First-principles data

[PW6B95-D3(BJ)//ωB97X-D3(BJ)] exchange reaction Ni(CH₂CHCH₂)₂(g) + BH₃(g) → NiH(CH₂CHCH₂)(g) + BH₂CH₂CHCH₂(g) (remark: not checked against measurements): reaction enthalpy at 298 K = 116.4 kJ/mol
[CCSD(T)//PBE0-D3(BJ)] gas-phase reaction CH2CCH2 → CH2CCH + H: reaction enthalpy at 298 K = 379.2 kJ/mol
[PBE0-D3(BJ)//ωB97X-D3(BJ)] the gas-phase abstraction RhH(CO)4 + H → Rh(CO)4 + H2 (remark: the same calculation in ωB97M-V missed its lab check on transition metals' reaction enthalpies): reaction enthalpy at 298 K = -144.4 kJ/mol
[r2SCAN-D4//ωB97X-D3(BJ)] insertion NbCl₅(g) + SiF₂(g) → Nb(SiClF₂)Cl₄(g) (remark: the same calculation in ωB97M-V missed its lab check on transition metals' reaction enthalpies): reaction enthalpy at 298 K = -143.8 kJ/mol
[r2SCAN-D4//ωB97X-D3(BJ)] exchange reaction SiCl₄(g) + SiH₂I₂(g) → SiCl₃I(g) + SiH₂ClI(g) (remark: not checked against measurements): reaction enthalpy at 298 K = 7.3 kJ/mol
[ωB97M(2)//PBE0-D3(BJ)] gas-phase reaction Pt(CH3)2(CO)2 → Pt(CH3)(CO)2 + CH3 (remark: not checked against measurements): reaction enthalpy at 298 K = 284.6 kJ/mol
[ωB97M-V//PBE0-D3(BJ)] gas-phase reaction BiH2(NCO) → BiH + HNCO (remark: not checked against measurements; spin-orbit coupling is treated only roughly): reaction enthalpy at 298 K = 18.9 kJ/mol, Gibbs energy of reaction at 298 K and 1 bar = -18 kJ/mol, Gibbs energy of reaction at 500 K and 1 bar = -44 kJ/mol, Gibbs energy of reaction at 700 K and 1 bar = -70 kJ/mol
[RPBE//PBE0-D3(BJ)] gas-phase reaction AlH2(Me-amd) → AlH2(CH3) + CH3NCNCH3, Me-amd: N,N'-dimethylacetamidinate (remark: not checked against measurements): reaction enthalpy at 298 K = 204.2 kJ/mol
[ωB97M-V//ωB97X-D3(BJ)] gas-phase protolysis Ni(CH2CHCH2)Cp + CH3OH → Ni(CH2CHCH2)(CH3O) + CpH (remark: this method missed its lab check on transition metals' reaction enthalpies): reaction enthalpy at 298 K = 135.8 kJ/mol, Gibbs energy of reaction at 100 °C and 1 bar = 126.9 kJ/mol, Gibbs energy of reaction at 200 °C and 1 bar = 124.9 kJ/mol, Gibbs energy of reaction at 300 °C and 1 bar = 123.1 kJ/mol, Gibbs energy of reaction at 400 °C and 1 bar = 121.4 kJ/mol
[r2SCAN-D4//PBE0-D3(BJ)] gas-phase reaction Sn(NEtMe)4 + H2O → Sn(NEtMe)3(OH) + HNEtMe (remark: not checked against measurements): reaction enthalpy at 298 K = -38.0 kJ/mol
[RPBE//PBE0-D3(BJ)] the gas-phase reaction Al(Me-amd)(CH3)2 → Al(CH3NC(CH3)NCH2)(CH3)2 + H, Me-amd: N,N'-dimethylacetamidinate (remark: not checked against measurements): reaction enthalpy at 298 K = 329.7 kJ/mol
[ωB97M(2)//PBE0-D3(BJ)] the gas-phase reaction Ga(NiPr2)3 → Ga(NHiPr)(NiPr2)2 + propene (remark: not checked against measurements): reaction enthalpy at 298 K = 46.3 kJ/mol
[r2SCAN-D4//ωB97X-D3(BJ)] the gas-phase abstraction Pt(CH3)2(cod) + H → Pt(CH2)(CH3)(cod) + H2, cod: 1,5-cyclooctadiene (remark: the same calculation in ωB97M-V missed its lab check on transition metals' reaction enthalpies): reaction enthalpy at 298 K = -45.0 kJ/mol
[CCSD(T)//ωB97X-D3(BJ)] gas-phase oxidative addition Ir(EtCp) + CH4 → IrH(EtCp)(CH3) (remark: the same calculation in ωB97M-V missed its lab check on transition metals' reaction enthalpies; strong spin-orbit coupling is left out): reaction enthalpy at 298 K = -233.7 kJ/mol
[ωB97M(2)//PBE0-D3(BJ)] gas-phase reaction Si(NEt2)4 → SiH(NEt2)3 + EtN=CHMe (remark: not checked against measurements): reaction enthalpy at 298 K = 146.5 kJ/mol
[ωB97M(2)//PBE0-D3(BJ)] the gas-phase reaction Hf(OMe)4 → HfH(OMe)3 + HCHO (remark: not checked against measurements): reaction enthalpy at 298 K = 243.6 kJ/mol
[optB88-vdW//PBE0-D3(BJ)] gas-phase reaction Ru(CH2CHCH2)2(cod) → RuH(CH2CHCH2)(cod) + CH2CCH2, cod: 1,5-cyclooctadiene (remark: not checked against measurements): reaction enthalpy at 298 K = 215.0 kJ/mol
[PBE0-D3(BJ)] gas-phase reaction CH3NHCH2CH2N(CH3)CH3 → CH3NHCHCH2 + HN(CH3)2 (remark: not checked against measurements): reaction enthalpy at 298 K = 49.5 kJ/mol, reaction entropy at 298 K and 1 bar = 179 J/(mol K)
[r2SCAN-D4//PBE0-D3(BJ)] gas-phase reaction Mo(O)Et4 → Mo(O)HEt3 + C2H4 (remark: not checked against measurements): reaction enthalpy at 298 K = 86.6 kJ/mol
[ωB97M-V//PBE0-D3(BJ) in PySCF] gas-phase reaction CoCp(CO)2 → Co(CO)2 + Cp (remark: not checked against measurements; unsure, as CCSD(T) disagrees): reaction enthalpy at 298 K = 314.2 kJ/mol
[CCSD(T)//PBE0-D3(BJ)] the gas-phase reaction Si(NHiPr)(OMe)3 → SiH(OMe)3 + HN=CMe2 (remark: not checked against measurements): reaction enthalpy at 298 K = 153.6 kJ/mol
[ωB97M(2)//PBE0-D3(BJ)] the gas-phase reaction CH3CHCHN(CH3)CH3 → CH3N(CH3)CHCHCH2 + H (remark: not checked against measurements): reaction enthalpy at 298 K = 356.1 kJ/mol
[PW6B95-D3(BJ)//ωB97X-D3(BJ)] exchange reaction AlH(CH₃)₂(g) + AlI₃(g) → Al(CH₃)₂I(g) + AlHI₂(g) (remark: not checked against measurements): reaction enthalpy at 298 K = -19.6 kJ/mol
[ωB97M-V//PBE0-D3(BJ)] gas-phase reaction Cu(P(CH3)3)Cp → Cu(P(CH3)3) + Cp (remark: not checked against measurements; unsure, as CCSD(T) disagrees): reaction enthalpy at 298 K = 363.1 kJ/mol